## Th3P4-type Zr3N4, Pt_Zr, 1 out of 12
r2SCAN results
remark: doubtful: the result may have an error that comes from the set-up or the analysis
mean distance between the dopant and its 8 nearest neighbours: 2.346 Å

## Sc3ZrSb2 (P-4m2), neutral Sb-on-Sc antisite (5-fold site), 24-atom cell, from the pure elements
PBEsol results
formation energy E_f: 2.46 eV

## IrCo6 (P-6m2, hexagonal), Fe_Ir, 25% Fe substitution
PBEsol results
DOS within ~0.4 eV of EF: 1.113 states/eV per atom
spin polarisation near the Fermi level: -30.43 %
total spin magnetic moment of the cell: 41.17 μB
highest spin moment of any atom: 2.461 μB

## RuIr2Co2, thin film exposing the (0001) face, film thickness ~10 Å, plane indexed on the ordered lattice, Ag replacing the outermost Ir atoms
r2SCAN results
remark: doubtful
work function φ: 4.63 eV

## Ca3Bi2Sb (P-31m, trigonal), neutral Sb_i, 36-atom cell, μi = μi(pure element)
SOGGA results
remark: doubtful: it includes the strain energy of another functional's geometry
formation energy E_f: 0.30 eV

## PbSnTe2 (R3m), (11-20) surface, 4.4 Å film
PBEsol results
electron affinity (EA): 4.02 eV

## Ta2CrS5Se (Cm, monoclinic), 2D sheet, 1L nanosheet
PBEsol results
remark: doubtful
work function φ: 5.88 eV

## MnCo2Sn (P4/mmm), Ge substituting for Sn, 25% Ge
BEEF-vdW results
DOS within ~0.4 eV of EF: 0.520 states/eV per atom
spin polarisation near the Fermi level: 36.60 %
total spin magnetic moment of the cell: 20.01 μB
highest spin moment of any atom: 3.152 μB